Calculated properties

- KNa₂BiBr₆ in R3, rhombohedral, Zn_Na (site 2 of 2), 1-in-6 replacement: PET-OMat-S (machine-learned potential) substitution energy 2.84 eV
- pyrochlore calcium pyrotantalate, Sr_Ca, 1-in-8 replacement: r2SCAN meta-GGA lattice constant a 10.46 Å, mean distance from the doped site to its 2 nearest neighbours 2.395 Å, change in volume per atom 0.776 %
- CaRh6As4 in P-6m2, Si substituting for As (9-fold site), 1 in 12: r2SCAN meta-GGA substitution energy -1.22 eV
- ScNi3Ga2 in P63/mmc, (10-10) surface, 3.5 Å film: r2SCAN meta-GGA mean distance to the nearest neighbour 2.390 Å, distance between the film's outermost nuclei 2.444 Å, shortest distance between two atoms 2.305 Å
- AtBr₂Cl in Cmc2₁, orthorhombic: r2SCAN+D3(BJ) (remark: doubtful: it relaxed to a cell whose proportions differ from the given one's by over 8%) energy of formation -0.49 eV/atom
- CaGeN in P4/nmm, tetragonal, V_Ca⁰, 24-atom host supercell: r2SCAN meta-GGA mean outward shift of the defect site's first shell of neighbours 0.132 Å, largest shift of a host atom 0.141 Å
- (110) YScInAl surface in F-43m, cubic, 10.0 Å thick: DFT (PBEsol) density of states within about 0.2 eV of the Fermi level 0.682 states/eV per atom
- Y₆RhZn in C2/m, monoclinic, V_Zn⁰, 32-atom host supercell: HSEsol density of states within about 0.4 eV of the Fermi level 0.972 states/eV per atom